formula & symmetry & case & method & mean fractional linewidth ⟨Γ/ω⟩ at room temperature from the phonon BTE (r2SCAN, one element assigned a different mass) [%] & relative coherence contribution to the lattice thermal conductivity at room temperature (BTE, r2SCAN, one element's mass changed) [%] & 4-phonon to total scattering rate ratio τ_4ph⁻¹/τ_tot⁻¹ for heat-carrying modes with one element's mass rescaled (phonon BTE, r2SCAN, 300 K) [%] & phonon MFP at 50% κ_L accumulation at room temperature from the r2SCAN BTE with the atomic mass of one element modified [nm] \\
\hline
Li₂MnVP₂O₈ & No. 11 & temperature: 300, mass of: Li, mass: 1.0 & Boltzmann equation in r²SCAN, with Li's mass set to 1 & 3.74 & 9.59 & 9.1 & 29.6 \\